First-principles data

Calculations on Hf2S2TeSe (space group P-1, #2) with DFT-LDA (remark: doubtful: it includes the strain energy of another functional's geometry) yield an energy of mixing from HfSSe and HfSTe in the C2/m structure of 5.058 meV/atom.